Calculated properties

| compound | space group | case | method | remark | substitution energy [eV] |
|---|---|---|---|---|---|
| Rb2FeSe2O6 | R-3m | silver-for-iron substitution, 1 in 4 | r2SCAN+rVV10 | doubtful: it includes the strain energy of another functional's geometry | 0.84 |
| Ti2WAl intermetallic | Fm-3m | zirconium-for-titanium substitution, 1 in 16 | rev-vdW-DF2 | doubtful: it includes the strain energy of another functional's geometry | 0.48 |
| Sr2Bi2O5 (strontium bismuth oxide) | P2_1/m | zinc-for-bismuth substitution (site 2 of 2), 1 in 8 | r2SCAN+D3(BJ)-ATM | doubtful: it includes the strain energy of another functional's geometry | 1.48 |
| La8AsSe4S3 | R-3m | yttrium-for-lanthanum substitution (next to 3 S and 3 Se), 1 in 16 | PBEsol | - | 0.41 |
| Pt3In2 intermetallic | P6_3/mmc | aluminum-for-indium substitution (site 1 of 3), 1 in 16 | r2SCAN | - | -0.78 |
| TeO3 | R-3c | W substituting for Te, 1 in 8 | LDA | - | -4.78 |
| CdHg2STe2 | Cm | lithium-for-cadmium substitution, 1 in 6 | WC | doubtful: it includes the strain energy of another functional's geometry | -0.53 |
| wolframite-type ScTaO4 | - | bismuth-for-tantalum substitution, 1 in 4 | PBEsol | - | 7.59 |
| Nb4O5 (niobium oxide) | P4_2/nmc | ruthenium-for-niobium substitution, 1 in 16 | r2SCAN | - | 3.42 |
| Pd3Ag5 intermetallic | Cmmm | gold-for-silver substitution (site 2 of 3), 1 in 20 | HSE06 | - | -0.13 |
| InGa5AlAs7 (indium gallium aluminum arsenide) | Cm | selenium-for-arsenic substitution (site 7 of 7), 1 in 21 | PBEsol+D3(BJ) | doubtful: it includes the strain energy of another functional's geometry | 0.38 |
| CsAgCl3 (cesium silver chloride) | I4/mmm | potassium-for-cesium substitution, 1 in 6 | vdW-DF2 | - | 0.48 |